{"compound": "Nb2CrMn3Ru6", "space_group": "No. 12", "method": "GGA-PBEsol", "density [g/cm³]": 10.12, "mean distance to the nearest neighbour [Å]": 2.592, "lattice constant a [Å]": 8.608, "lattice constant b [Å]": 5.976, "lattice constant c [Å]": 6.727, "β of the conventional cell [°]": 106.9}
{"compound": "Ag2Al7", "space_group": "No. 162", "method": "GGA-PBEsol", "lowest optical phonon at the zone centre (negative if imaginary) [cm⁻¹]": 74.65}
{"compound": "Hf3In5", "space_group": "Cmmm", "method": "PET-OMAD-S (machine-learned potential)", "shear modulus (Hill average) [GPa]": 42.40, "Young's modulus (Hill average) [GPa]": 110.1, "highest zone-centre vibration of the computed cell [cm⁻¹]": 166.3, "Poisson's ratio (Hill average)": 0.298, "longitudinal speed of sound in a polycrystal [km/s]": 3.686, "transverse speed of sound in a polycrystal [km/s]": 1.977}
{"compound": "BSi2P", "space_group": "I-42d", "system": "(110) surface, 15.8 Å film", "method": "r²SCAN", "mean distance to the nearest neighbour [Å]": 2.049, "distance between the film's outermost nuclei [Å]": 14.46, "shortest distance between two atoms [Å]": 1.888}
{"compound": "CaZn", "space_group": "No. 166", "system": "(11-20) facet, 10.9 Å thick film", "method": "DFT-LDA", "remark": "doubtful: it includes the strain energy of another functional's geometry", "surface energy [J/m²]": 0.84}
{"compound": "YPt6B2", "space_group": "No. 191", "system": "Vac_Y[0], 54-atom cell, chemical potentials of the pure elements", "method": "SCAN+rVV10", "remark": "doubtful: it includes the strain energy of another functional's geometry", "formation energy [eV]": 6.52}
{"compound": "Ti3In2Se6", "space_group": "No. 12", "system": "(010) facet, 5.3 Å thick film", "method": "GAM", "density of states within about 0.2 eV of the Fermi level [states/eV per atom]": 0.602}
{"compound": "GaB3N2P2", "space_group": "No. 8", "system": "In_Ga (3-fold site), 1/4 substitution", "method": "rVV10", "density of states within about 0.4 eV of the Fermi level [states/eV per atom]": 0.112}